Computed values

When an O interstitial near the Al$_2$O$_3$/GaN(0001) interface (3.1 Å into the amorphous Al2O3 from interface 1, the Ga face, (0001), of GaN against Al2O3, bonded to 2 Al + 1 O at charge 0, bonded to 3 Al at charge -2) is calculated with DFT-HSE06 (remark: one site in one model; shallow levels aren't counted), the most stable defect charge state with the Fermi energy at the valence-band maximum of GaN is 0.00 e and the stable defect charge state at E$_F$ = E$_C$ of GaN is -2 e. We ran HISS on interstitial hydrogen near the interfaces of Si$_3$N$_4$ with the two polar faces of GaN (defect bound to 1 N at q = +1 and to 1 Si at q = -1, located in amorphous Si$_3$N$_4$ 0.9 Å from interface 2 with N-polar (000$\bar{1}$) GaN) (remark: one site in one model; shallow levels aren't counted) and found that its most stable defect charge state with the Fermi energy at the valence-band maximum of GaN is 1 e and its stable defect charge state at E$_F$ = E$_C$ of GaN is -1 e. We ran TASK on an N vacancy with added O near the interface of SiO2 on the polar faces of GaN (1.3 Å inside GaN from interface 1, SiO$_2$/GaN on the (0001) Ga face) (remark: one site in one model; shallow levels aren't counted; a charge that is stable in HSE06 wasn't tried in r2SCAN) and found that its most stable defect charge state with the Fermi energy at the valence-band maximum of GaN is 1 e and its stable defect charge state at E$_F$ = E$_C$ of GaN is -1 e. When an N-vacancy defect near the interface of pseudomorphically strained Al$_{0.25}$Ga$_{0.75}$N on GaN(0001) (0.9-Å depth in GaN relative to interface 2, (000$\bar{1}$) (N-polar) GaN face adjoining Al$_{0.25}$Ga$_{0.75}$N, bonded to 1 Al plus 3 Ga atoms) is calculated with HISS (remark: one site in one model; shallow levels aren't counted), the most stable defect charge state with the Fermi energy at the valence-band maximum of GaN is 3 e and the stable defect charge state at E$_F$ = E$_C$ of GaN is -1 e.